According to RPBE//rev-vdW-DF2, the reaction Ru(C6H6)(chd)* → Ru(C6H6)* + chd* on Ru(0001) precovered with 5.0 O per nm² (1.59 nm² cell, chd: 1,3-cyclohexadiene) (remark: the path may rise further; any barrier to entering the layer is left out; only an estimate, as no saddle converged) has an energy of the transition state relative to the gas-phase reactant of 1.85 eV.
According to RPBE//rev-vdW-DF2, the reaction Si2H6* → 2 SiH3* on Mo(110) precovered with 2.9 (CH3)3CN per nm² (1.75 nm² cell) (remark: the path may rise further; any barrier to entering the layer is left out; only an estimate, as no saddle converged) has an energy of the transition state relative to the gas-phase reactant of 1.06 eV.
According to r2SCAN+rVV10//rev-vdW-DF2, the decomposition of surface-bound SiCl2 to surface-bound SiCl and Cl on Rh(111) with 7.9 coadsorbed CO per nm² (supercell area of 1.01 nm²) (remark: the same calculation in rev-vdW-DF2 missed its lab check on clean surfaces' barriers; any barrier to entering the layer is left out; the slab's lower magnetic state isn't used) has an energy of the transition state relative to the gas-phase reactant of -3.10 eV.
According to RPBE//rev-vdW-DF2, Ir(111): cyclo[CH2CH2CH2CH2CH2CH2CH2CH2]* → cyclo[CH2CH2CH2CH2CH2CH2CH2CH]* + H* has an energy of the transition state relative to the gas-phase reactant of 1.42 eV.
According to rev-vdW-DF2, SiH2I2* → SiHI2* + H* on O-precovered, Si-terminated tetragonal MoSi2(112) (12.1 O/nm²) (supercell area of 1.24 nm²) (remark: this method missed its lab check on clean surfaces' barriers; the layer has a lower arrangement that the search missed; the surface itself rearranges; may include a further rebuilding of the surface) has an energy of the transition state relative to the gas-phase reactant of 0.35 eV.